Calculated properties

Within RPBE//rev-vdW-DF2, SiF2I2* → SiFI2* + F* on the Si-terminated Mo5Si3(110) surface (remark: not checked against measurements) is found to have a reaction energy at infinite separation of the adsorbed species of -0.37 eV.
Within DD-r2SCAN, a complex of Cl on the O site and Zn on the Ga site in β-Ga2O3 (C2/m) (most favourable atomic arrangement for each defect charge) (remark: not checked against measurements) is found to have a relaxation volume in charge state +1 with the Fermi level at the valence band maximum of 12.8 Å³ and a relaxation volume ΔV_rel of the +1 charge state, Fermi energy at the conduction band edge of 20.0 Å³.